Calculated properties

compound; symmetry; system; expt.; method; E_vac − E_CBM [eV]
PbO; Pmn21, orthorhombic; two-dimensional crystal, 4 layers; -; vdW-DF2; 2.76
SrZnPF; -; (100) thin film, about 8 Å thick; -; optB88-vdW; 2.87
InGaN2; P3m1; (11-20) surface, 6.7 Å film; -; HSE06@PBE; 4.39
α-quartz SiO2; -; (0001) facet, 12.7 Å film; SiO2 (amorphous): electron affinity = 0.9 eV (300 K, approximate); PBE+D3(BJ); 4.12